[r2SCAN] PdCaBa3 in No. 221: Ba 5p PDOS per atom integrated over occupied states = 6.0, DOS-weighted average of E − E_F over occupied Ba 5p states = -14.36 eV, Pd 4d PDOS per atom integrated over occupied states = 9.7, DOS-weighted average of E − E_F over occupied Pd 4d states = -2.99 eV
[r2SCAN] Ba2ZrW2N6 in R-3m: Ba 5p PDOS per atom integrated over occupied states = 6.0, VBM-referenced center of mass of the occupied Ba 5p partial DOS = -12.59 eV, Zr 4d PDOS per atom integrated over occupied states = 1.9, VBM-referenced center of mass of the occupied Zr 4d partial DOS = -3.25 eV, W 5d PDOS per atom integrated over occupied states = 3.9, VBM-referenced center of mass of the occupied W 5d partial DOS = -3.20 eV
[r²SCAN+U] PaMnKO5 in No. 15: Pa 5f PDOS per atom integrated over occupied states = 1.5, VBM-referenced center of mass of the occupied Pa 5f partial DOS = -2.92 eV, O 2p PDOS per atom integrated over occupied states = 4.7, VBM-referenced center of mass of the occupied O 2p partial DOS = -3.23 eV
[r²SCAN+rVV10] Ba2PdPt3Bi4 in P-4m2: Ba 5p PDOS per atom integrated over occupied states = 6.0, DOS-weighted average of E − E_F over occupied Ba 5p states = -13.68 eV, Pd 4d PDOS per atom integrated over occupied states = 9.5, DOS-weighted average of E − E_F over occupied Pd 4d states = -2.77 eV, Pt 5d PDOS per atom integrated over occupied states = 9.2, DOS-weighted average of E − E_F over occupied Pt 5d states = -3.13 eV
[r2SCAN] Hf7B6CN2 in Cmmm: Hf 5d PDOS per atom integrated over occupied states = 2.8, DOS-weighted average of E − E_F over occupied Hf 5d states = -3.74 eV, B 2p PDOS per atom integrated over occupied states = 2.5, DOS-weighted average of E − E_F over occupied B 2p states = -4.57 eV, C 2p PDOS per atom integrated over occupied states = 3.3, DOS-weighted average of E − E_F over occupied C 2p states = -4.00 eV
[r²SCAN+rVV10] chromium sulfide bromide in No. 59: Cr 3d PDOS per atom integrated over occupied states = 4.7, VBM-referenced center of mass of the occupied Cr 3d partial DOS = -2.28 eV, S 3p PDOS per atom integrated over occupied states = 4.6, VBM-referenced center of mass of the occupied S 3p partial DOS = -3.18 eV, Br 4p PDOS per atom integrated over occupied states = 5.4, VBM-referenced center of mass of the occupied Br 4p partial DOS = -2.66 eV
[r2SCAN] PaInBa2O6 in No. 225: Ba 5p PDOS per atom integrated over occupied states = 5.9, VBM-referenced center of mass of the occupied Ba 5p partial DOS = -11.37 eV, In 5s PDOS per atom integrated over occupied states = 0.6, VBM-referenced center of mass of the occupied In 5s partial DOS = -4.87 eV, In 5p PDOS per atom integrated over occupied states = 0.8, VBM-referenced center of mass of the occupied In 5p partial DOS = -3.05 eV
[r2SCAN] Y8GeAs4S3 in No. 166: Y 4d PDOS per atom integrated over occupied states = 2.0, Ge 4s PDOS per atom integrated over occupied states = 1.3, DOS-weighted average of E − E_F over occupied Ge 4s states = -8.41 eV, Ge 4p PDOS per atom integrated over occupied states = 3.3, DOS-weighted average of E − E_F over occupied Ge 4p states = -1.86 eV, As 4s PDOS per atom integrated over occupied states = 1.5